Calculated properties

Within HISS, interstitial oxygen near the interface between amorphous HfO2 and the underlying amorphous In3GaZn2O8 (5.4 Å into the amorphous In3GaZn2O8 from interface 2, bonded to 2 O at charge +2, bonded to 2 In + 1 Zn at charge -2) (remark: one site in one model; a metastable level in HSE06; includes a wider rearrangement of the stack; the defect moves or rebonds away from this site; not converged with the cell's size; its depth differs with its charge; the same calculation in HSE06 missed its lab check) is found to have a (0/-1) charge transition level above the VBM of amorphous In3GaZn2O8 of 2.18 eV and a (-1/-2) charge transition level above the VBM of amorphous In3GaZn2O8 of 1.28 eV.
Within TASK, N-on-O substitutional defect near the amorphous Al2O3/amorphous In3GaZn2O8 heterointerface (0.1 Å into the amorphous In3GaZn2O8 from interface 1, at a site bonded to 1 Al + 1 Ga + 1 In) (remark: one site in one model; the glass itself may hold the carrier; includes a wider rearrangement of the stack; not converged with the cell's size; an unsure charge correction; its depth differs with its charge; the same calculation in HSE06 missed its lab check) is found to have a (+5/+4) charge transition level above the VBM of amorphous In3GaZn2O8 of 0.11 eV and a (+4/+3) charge transition level above the VBM of amorphous In3GaZn2O8 of 0.92 eV.